amorphous multicomponent oxide with In, Ga and Zn cations in a mole ratio of 2:3:1, O atom (bonded to 3 In; 2.85 Å from the defect) at interstitial H (charge -1; as a hydroxyl; nearest metals Ga at 2.5 Å, In at 2.7 Å, In at 2.8 Å, In at 3.0 Å and Ga at 3.0 Å) by LAK on r2SCAN geometries (remark: such values missed their lab check; a learned potential made the glass; it may ionize in a larger cell; metals trap two of the electrons, and in HSE06 such forms are almost never as stable as charge +1) → quadrupole coupling C_Q of ¹⁷O 4.08 MHz
a-InGaZnO<sub>4</sub> obtained at a quenching rate of 3 K ps⁻¹, O atom (bonded to 4 In at 2.10 to 2.27 Å), pristine structure from quench run 6 by HSE06 on r2SCAN geometries (remark: such values missed their lab check; a learned potential made the glass) → quadrupole coupling C_Q of ¹⁷O 1.02 MHz